According to PBEsol, Cd on the Si site (Cd_Si) in beta-Si3N4 (P63/m) (q = -2) (remark: its small supercell probably lowers the symmetry) has an on-site spring constant k_min of cadmium in the most compliant direction of 13.8 eV/Å², an intermediate principal value of the onsite force-constant tensor Φii of the cadmium atom of 16.8 eV/Å² and a largest eigenvalue of the on-site force-constant matrix of Cd of 21.0 eV/Å².